MoSi2-type PdTi2 [I4/mmm] by PET-OMAD-S (machine-learned potential) → E_f -0.47 eV atom⁻¹
AuAg [P63/mmc] by DFT-PBEsol → E_f -0.03 eV atom⁻¹ [measured: Ag0.5Au0.5 (alloy, Fm-3m): formation enthalpy -0.95 kcal/mol (solid solution)]